DFT results

With the study of a defect (r2SCAN, against HSE06's band edges), we obtain for H at an interstitial site in orthorhombic antiperovskite Ca3SiO in Pnma, #62 a formation energy of the defect with the Fermi level at mid-gap, under growth conditions that favour it of 1.01 eV.